MoCl5 adsorbed on fluorinated bixbyite In2O3(111), with 3.4 bridging F per nm², coverage 0.56 per nm², intact by r2SCAN+rVV10 (remark: at best metastable, as a reacted form is lower in r2SCAN+rVV10; a bond of the surface opens) → d$_{min}$(Cl_ads-In_surf) 2.48 angstrom, d$_{min}$(Mo_ads-O_surf) 1.82 angstrom, maximum change in Mo–Cl bond length upon adsorption 0.271 angstrom